First-principles data

HSE gives As substituting for O (site 1 of 4) in SrAl4O7 in C2/c (1 in 28) (remark: doubtful) a calculated widest gap near the Fermi level of 1.800 eV. When SrAl4O7 (C2/c) is measured, the optical gap is 5.11 eV (powder, doped with 15% Dy3+, combustion synthesis, UV absorption).
GGA-PBEsol gives a neutral Zn vacancy (site 4 of 5) in CdZn5SSe5 in Cm (36-atom cell) a calculated widest gap near the Fermi level of 1.234 eV and a calculated gap between filled and empty levels of 0.000 eV.
HSE03 predicts that neutral V<sub>Se</sub> (site 6 of 8) in ordered Cd<sub>0.875</sub>Hg<sub>0.125</sub>Se in P3m1 (48 atoms/cell) has a calculated widest gap near the Fermi level of 1.073 eV and a calculated gap between filled and empty levels of 1.073 eV.
rSCAN gives Al<sub>2</sub>Ga<sub>3</sub>InAs<sub>6</sub> in P1 a calculated widest gap near the Fermi level of 0.843 eV and a calculated gap between filled and empty levels of 0.843 eV.
HSE predicts that HgAg<sub>2</sub>SiS<sub>4</sub> in Pmn2<sub>1</sub> has a calculated widest gap near the Fermi level of 1.691 eV and a calculated gap between filled and empty levels of 1.691 eV.
HISS gives In<sub>Al</sub> (next to 3 As and 1 Sb) in ordered Ga<sub>0.4</sub>Al<sub>0.6</sub>As<sub>0.4</sub>Sb<sub>0.6</sub> in R3m (1/12 substitution) a calculated widest gap near the Fermi level of 0.737 eV and a calculated gap between filled and empty levels of 0.737 eV.
r2SCAN50 gives Bi substituting for V in scheelite-type LuVO4 in I41/a (1 in 4) a calculated widest gap near the Fermi level of 7.620 eV and a calculated gap between filled and empty levels of 7.620 eV. In experiments on undoped LuVO4 (I41/amd), the band gap is 3.8 eV (single crystal).
r²SCAN gives Zn4STe3 in Cm a calculated widest gap near the Fermi level of 1.280 eV and a calculated gap between filled and empty levels of 1.280 eV.
HSE predicts that P substituting for Te (site 1 of 6) in MgCd4HgTe6 in Cm (1 in 18) has a calculated widest gap near the Fermi level of 1.364 eV and a calculated gap between filled and empty levels of 0.000 eV.
HSE predicts that As<sub>S</sub> in YbCsS<sub>2</sub> in R-3m (1/14 substitution) (remark: 4f levels left out; 4f moments left out) has a calculated widest gap near the Fermi level of 1.103 eV, a calculated gap between filled and empty levels of 0.908 eV, a net spin moment of the cell of 1 μB and a largest spin moment on one atom of 0.335 μB.
mTASK predicts that In4P3As in I212121 has a calculated widest gap near the Fermi level of 1.510 eV and a calculated gap between filled and empty levels of 1.510 eV.
HSE gives Sn<sub>3</sub>As<sub>2</sub>Se<sub>6</sub> in P-3 a calculated widest gap near the Fermi level of 0.344 eV and a calculated gap between filled and empty levels of 0.344 eV.